{"formula": "Ti2AsH", "sg": "Cmcm", "xc": "DFT-r2SCAN", "net moment [μB/atom]": 0.00}
{"formula": "ScVO3", "sg": "Pnma", "xc": "DFT-HSE06", "net moment [μB/atom]": 0.00}
{"formula": "K2CaI4", "sg": "Pbam", "xc": "DFT-r2SCAN", "net moment [μB/atom]": 0.00}
{"formula": "AgCo2Tm5", "sg": "I4/mcm", "xc": "revTPSS", "remark": "4f moments left out", "net moment [μB/atom]": 0.00}